Computed values

Q: What does DFT-r2SCAN give for CuSb2 (space group Pnnm, orthorhombic)?
A: The ρλ along the worst axis is 13.9 ×10⁻¹⁶ Ω m².

Q: What does DFT-r2SCAN give for Sc10Sn4N3 (space group I4/mmm, tetragonal)?
A: The ρλ along the worst axis is 53.1 ×10⁻¹⁶ Ω m².

Task: estimate the r2SCAN+rVV10 result for FePd2Se6 (space group C2/m, monoclinic).
Answer: ρλ along the worst axis 64.9 ×10⁻¹⁶ Ω m²

Task: estimate the r2SCAN+U result for Sr3LaMn4O12 (space group Pmm2).
Answer: ρλ along the worst axis 606 ×10⁻¹⁶ Ω m²

Q: What does DFT-r2SCAN give for NbNiCuZn (space group P4mm)?
A: The ρλ along the worst axis is 11.6 ×10⁻¹⁶ Ω m².

Task: estimate the DFT-r2SCAN result for HfNbGa6 (space group P4/mmm).
Answer: ρλ along the worst axis 35.2 ×10⁻¹⁶ Ω m²

Task: estimate the DFT-r2SCAN result for Hf2MoSn (space group P4/mmm, tetragonal).
Answer: ρλ along the worst axis 22.0 ×10⁻¹⁶ Ω m²

Q: What does DFT-r2SCAN give for Zr5Co2 (space group C2/c, monoclinic)?
A: The ρλ along the worst axis is 42.7 ×10⁻¹⁶ Ω m².